Computed values

[r2SCAN meta-GGA] hexagonal SrInGe (P6_3/mmc): average QTAIM atomic volume of Sr = 20.8 Å^3, average QTAIM atomic volume of In = 29.9 Å^3, average QTAIM atomic volume of Ge = 33.9 Å^3
[r2SCAN meta-GGA] monoclinic Fe2CrSe4 (Cm): average QTAIM atomic volume of Fe = 11.2 Å^3, average QTAIM atomic volume of Cr = 10.5 Å^3, average QTAIM atomic volume of Se = 25.7 Å^3
[r²SCAN+rVV10] orthorhombic SiNCl (Pca2_1): average QTAIM atomic volume of Si = 3.4 Å^3, average QTAIM atomic volume of N = 16.8 Å^3, average QTAIM atomic volume of Cl = 31.9 Å^3
[r2SCAN meta-GGA] monoclinic La2Fe2Si2N (C2/m): average QTAIM atomic volume of La = 21.4 Å^3, average QTAIM atomic volume of Fe = 13.6 Å^3, average QTAIM atomic volume of Si = 22.2 Å^3, average QTAIM atomic volume of N = 12.7 Å^3